Calculated properties

* Co₂WAl₂ [I4/mmm, No. 139]: DFT-HSE06 magnetic moment 0.80 μB/atom
* Rb₃ClBr₂ [P3̄m1, No. 164]: DFT-PBEsol electron effective mass 0.38 m_e